DFT results

crystal & space group & case & functional & remark & result \\
\hline
tetragonal Zr3GeO8 & I-42m & Ti on the Zr site (TiZr) (4-fold site), 1 in every 6 substituted & DFT-LDA & doubtful: it includes the strain energy of another functional's geometry & substitutional energy 1.56 eV \\
CuInSTe & Cc & - & GW (G₀W₀@r2SCAN) & - & computed minimum direct energy gap 0.748 eV \\
rhombohedral Hf3TaSb4 & R3 & - & PET-OMat-S (machine-learned potential) & - & volume per atom 21.7 A^3/atom \\
rhombohedral TiMoC2(10-10) surface & R-3m & 4.4 Å thick layer & BEEF-vdW & - & near-Fermi-level density of states (DOS, window half-width ≈ 0.2 eV) 0.541 states/eV per atom \\
trigonal Fe2Al & P-3m1 & - & PBEsol+DMFT & - & computed Eg 0.00 eV \\
monoclinic Ca2W2N5(001) surface & C2/m & 11.4 Å thick layer & GGA-PBEsol & - & computed Eg 0.00 eV \\
rhombohedral Cu5Al2 & R-3m & - & MACE-MPA-0 (machine-learned potential) & - & K0 115 GPa \\
tetragonal Hf5Si4 & P4_12_12 & Sn on the Si site (SnSi) (site 1 of 2), 1 in every 16 substituted & r²SCAN & - & length of lattice vector a 7.074 Å; c lattice constant 12.91 Å; mean distance between the dopant and its 9 nearest neighbours 2.849 Å; relative change in volume per atom 1.636 % \\
cubic ScCoCuSn & F-43m & neutral antisite Co on the Sc sublattice (CoSc), periodic cell with 32 atoms & r²SCAN & - & near-Fermi-level density of states (DOS, window half-width ≈ 0.4 eV) 0.532 states/eV per atom; electron spin polarization in an energy window around EF -46.69 %; net spin magnetic moment per cell 12.36 μ_B; largest atomic spin magnetic moment 1.881 μ_B \\
TaMn & - & (110) thin film, approx. thickness 13 Å, Ru instead of the outermost Mn & WC & - & E_vac − EF 4.86 eV \\
FeSi-type RuSi & P213 & Ir substituting for Ru, 1 in 16 & AM05 & doubtful: the smearing may have much effect on the result & net spin magnetic moment per cell 0.002 μ_B; largest atomic spin magnetic moment 0.000 μ_B \\
trigonal HfZr2TaN4 & P3m1 & neutral vacant Zr site (VZr) (site 1 of 2), periodic cell with 32 atoms & r2SCAN+SOC & - & near-Fermi-level density of states (DOS, window half-width ≈ 0.4 eV) 0.221 states/eV per atom \\
Ag2MoBr6 & - & neutral vacant Ag site (VAg) in a sheet, periodic cell with 36 atoms & r²SCAN & - & near-Fermi-level density of states (DOS, window half-width ≈ 0.4 eV) 0.594 states/eV per atom; electron spin polarization in an energy window around EF 65.17 %; net spin magnetic moment per cell 7 μ_B; largest atomic spin magnetic moment 2.133 μ_B \\
MnNi3 & I4/mmm & - & r²SCAN & not the ground state & length of lattice vector a 3.574 Å; c lattice constant 7.050 Å \\
ZrHgS2 & C2/c & (100) surface, 15.5 Å film & HISS & - & E_vac − EF 5.07 eV \\
cubic W3Cr & Fm-3m & - & GGA-PBEsol & - & volume per atom 14.7 A^3/atom \\
orthorhombic CuMoO4(110) surface & Cmcm & 9.6 Å thick layer & MGGAC & - & EA 5.26 eV \\
orthorhombic BaCaZnSe3 & Cmcm & neutral vacant Ca site (VCa), periodic cell with 36 atoms & r²SCAN & doubtful: the moment doesn't fit the electron count, so bands are partly filled on this k-mesh & net spin magnetic moment per cell 1.752 μ_B; largest atomic spin magnetic moment 0.177 μ_B \\
rhombohedral Sc3MnN & R-3c & - & GGA-PBEsol & - & net spin moment 0.56 μB per atom \\
cubic Ca3YAu4 & Im-3m & Mg on the Ca site (MgCa), 1 in every 12 substituted & r2SCAN+SOC & - & near-Fermi-level density of states (DOS, window half-width ≈ 0.4 eV) 0.538 states/eV per atom \\
Cu5PdIn2SnSb & Pm & - & r²SCAN & - & E_f -0.03 eV per atom \\
trigonal Sn4GeS4Se6 & P3m1 & neutral vacant S site (VS) (site 1 of 4), pure-element reservoirs, 45-atom supercell & HSE06+D3(BJ) & doubtful: it includes the strain energy of another functional's geometry & energy of formation -0.39 eV \\
Zr2NiSi3 & Fmmm & neutral Ni-on-Si antisite (site 2 of 2), 24-atom cell & r²SCAN & - & average outward displacement of the defect's nearest neighbors -0.048 Å; maximum atomic displacement in the host lattice 0.094 Å \\
tetragonal Sr3LaPd4 & P4/mmm & neutral vacant Sr site (VSr) (8-fold site), pure-element reservoirs, 32-atom supercell & vdW-DF2 & doubtful: it includes the strain energy of another functional's geometry & energy of formation 2.80 eV \\